Calculated properties

When CCHCC adsorbed on Si-terminated PtSi(011) (axes b < a < c) is calculated with RPBE//rev-vdW-DF2 (remark: the same calculation in rev-vdW-DF2 missed its lab check), the formation energy (against CH4(g) and H2(g)) is 8.11 eV. When Cl on O's site in amorphous In-Ga-Zn oxide (In:Ga:Zn = 3:2:1) (at an O site originally bonded to Ga at 1.88 Å, Ga at 1.89 Å, In at 2.25 Å, In at 2.29 Å, Fermi level at the conduction band minimum, against ½Cl2 and ½O2) is calculated with HISS (remark: a learned potential made the glass; not checked against measurements; one site in one model), the formation energy (charge +1) is 3.38 eV and the formation energy (charge -1) is 3.17 eV. We ran r2SCAN+rVV10//rev-vdW-DF2 on SiCH3 adsorbed on Mo(110) (remark: the same calculation in rev-vdW-DF2 missed its lab check) and found that its formation energy (against CH4(g), SiH4(g) and H2(g)) is -1.45 eV. When N on O's site in amorphous In-Ga-Zn oxide (In:Ga:Zn = 5:1:3) (at an O site originally bonded to Ga at 1.88 Å, In at 2.16 Å, In at 2.18 Å, In at 2.23 Å, Fermi level at the conduction band minimum, against ½N2 and ½O2) is calculated with r2SCAN (remark: a learned potential made the glass; not checked against measurements, and a related check on crystals missed; a single hole may be bound too weakly; one site in one model), the formation energy (charge 0) is 5.03 eV. We ran rev-vdW-DF2 on Rh(cyclo[C(CHCH3)CHCHCHCH])(chd) adsorbed on Rh(211) (chd: 1,3-cyclohexadiene) (remark: this method missed its lab check; some starts fell apart, so it may be short-lived) and found that its formation energy (against Rh(s), CH4(g) and H2(g)) is 9.29 eV. We ran DD-PBE0 on a molecule of O2 occupying an interstice of a low-density amorphous InGaZnO4 network (mass density 4.75 g/cm³) (at a site beside a void where it rests at charge 0 as a triplet O2 molecule, with O bonded to no metal, and O bonded to no metal, Fermi level at the conduction band minimum, against O2 gas) (remark: a learned potential made the glass; not checked against measurements, and a related check on crystals missed; without dispersion; one site in one model; includes a lasting rearrangement of the glass) and found that its formation energy (charge -2) is -1.65 eV. We ran RPBE//rev-vdW-DF2 on CN adsorbed at the (011) face of IrSi with Si termination (axis convention b < a < c) (remark: the same calculation in rev-vdW-DF2 missed its lab check) and found that its formation energy (against CH4(g), NH3(g) and H2(g)) is 2.85 eV. We ran RPBE//rev-vdW-DF2 on CH2N on the mixed aluminum/iridium-terminated IrAl (110) surface (remark: the same calculation in rev-vdW-DF2 missed its lab check) and found that its formation energy (against CH4(g), NH3(g) and H2(g)) is 1.90 eV. We ran r2SCAN+rVV10//rev-vdW-DF2 on the CHCHC–ScSi(010) adsorption system (scandium/silicon surface termination, Miller indices in the c < a < b setting) (remark: the same calculation in rev-vdW-DF2 missed its lab check) and found that its formation energy (against CH4(g) and H2(g)) is 3.84 eV. When Rh(CH3CH(CH2)CH3)(CO)2(ads) on RhAl(110) (Al/Rh termination) is calculated with optB88-vdW//rev-vdW-DF2 (remark: the same calculation in rev-vdW-DF2 missed its lab check), the formation energy (against Rh(s), CH4(g), H2O(g) and H2(g)) is 4.52 eV. We ran RPBE//rev-vdW-DF2 on CH3NHC(ads) on Ru(10-11) (remark: the same calculation in rev-vdW-DF2 missed its lab check) and found that its formation energy (against CH4(g), NH3(g) and H2(g)) is 2.09 eV. We ran optB88-vdW//rev-vdW-DF2 on SiH2OH adsorbed on Si-terminated hexagonal MoSi2(10-11) (remark: the same calculation in rev-vdW-DF2 missed its lab check; the surface itself rearranges; some starts fell apart, so it may be short-lived) and found that its formation energy (against H2O(g), SiH4(g) and H2(g)) is -1.75 eV. When H_i near the a-HfO2/a-In3GaZn2O8 interface (1.7 Å into the amorphous HfO2 from interface 1, bonded to 1 O at charge +1, bonded to 1 In + 1 Zn at charge -1, Fermi level at the VBM of amorphous In3GaZn2O8, against H2 molecules) is calculated with r2SCAN (remark: one site in one model; not checked against measurements), the formation energy (charge +1) is -2.03 eV. We ran rev-vdW-DF2 on Al(N(CH3)2)3Cl adsorbed on Al-terminated RuAl(100) (remark: this method missed its lab check) and found that its formation energy (against Al(s), CH4(g), NH3(g), HCl(g) and H2(g)) is -0.06 eV. When N on O's site in amorphous In2O3 (at an O site originally bonded to In at 2.12 Å, In at 2.15 Å, In at 2.17 Å, In at 2.47 Å, Fermi level at the conduction band minimum, against ½N2 and ½O2) is calculated with DD-PBE0 (remark: a learned potential made the glass; not checked against measurements, and a related check on crystals missed; one site in one model; includes a lasting rearrangement of the glass), the formation energy (charge +1) is 4.72 eV. We ran optB88-vdW//rev-vdW-DF2 on Ni(CH3C(CH2)CH3)Cl adsorbed on Al/Ni-terminated NiAl(110) (remark: the same calculation in rev-vdW-DF2 missed its lab check) and found that its formation energy (against Ni(s), CH4(g), HCl(g) and H2(g)) is 1.43 eV. We ran HSE06 on an O vacancy near the interface of SiO2 on Si0.5Ge0.5(001) strained to Si (0.7 Å into the amorphous SiO2 from interface 2, at a site bonded to 2 Si, Fermi level at the VBM of Si0.5Ge0.5, against O2 molecules) (remark: one site in one model; includes a wider rearrangement of the stack; the carrier is trapped on other atoms nearby; not checked against measurements) and found that its formation energy (charge -1) is 7.71 eV. We ran r2SCAN on substitutional N on the O site in amorphous Ga-Zn-O (Ga:Zn = 1:5) (at an O site originally bonded to Zn at 1.89 Å, Zn at 1.94 Å, Zn at 1.96 Å, Zn at 2.19 Å, Fermi level at the conduction band minimum, against ½N2 and ½O2) (remark: a learned potential made the glass; not checked against measurements, and a related check on crystals missed; one site in one model) and found that its formation energy (charge +1) is 5.07 eV and its formation energy (charge -1) is 3.79 eV. When Ta(HF)(NH)F2 adsorbed on the N-terminated (10-11) surface of ε-TaN is calculated with r2SCAN+rVV10//rev-vdW-DF2 (remark: the same calculation in rev-vdW-DF2 missed its lab check; some starts fell apart, so it may be short-lived), the formation energy (against Ta(s), HF(g), NH3(g) and H2(g)) is -6.32 eV. We ran HISS on O at an interstitial site in amorphous In-Ga-Zn oxide (In:Ga:Zn = 1:2:1 at. ratio) (at a site where it rests at charge 0 as a peroxide ion, with O bonded to Zn at 2.08 Å, Ga at 2.17 Å, In at 2.22 Å, and O bonded to Ga at 2.12 Å, In at 2.18 Å, Fermi level at the conduction band minimum, against ½O2) (remark: a learned potential made the glass; not checked against measurements, and a related check on crystals missed; one site in one model) and found that its formation energy (charge 0) is 1.06 eV and its formation energy (charge -2) is -2.25 eV. We ran HSE06 on an N vacancy near the interface of Si3N4 deposited on the polar faces of GaN (5.3 Å into the amorphous Si3N4 from interface 2, the N face, (000-1), of GaN against Si3N4, at a site bonded to 3 Si, Fermi level at the VBM of GaN, against N2 molecules) (remark: one site in one model; not checked against measurements) and found that its formation energy (charge 0) is 2.95 eV and its formation energy (charge -1) is 5.55 eV. When CH2C(O)O(ads) on Co(0001) is calculated with optB88-vdW//rev-vdW-DF2 (remark: the same calculation in rev-vdW-DF2 missed its lab check), the formation energy (against CH4(g), H2O(g) and H2(g)) is 2.27 eV. When Si2 adsorbate on Al-terminated γ-TiAl (110) is calculated with r2SCAN+rVV10//rev-vdW-DF2 (remark: the same calculation in rev-vdW-DF2 missed its lab check; the slab's lower magnetic state isn't used), the formation energy (against SiH4(g) and H2(g)) is -0.85 eV. When CH2 adsorbed on N/Ti-terminated TiN(100) is calculated with optB88-vdW//rev-vdW-DF2 (remark: the same calculation in rev-vdW-DF2 missed its lab check), the formation energy (against CH4(g) and H2(g)) is 1.91 eV.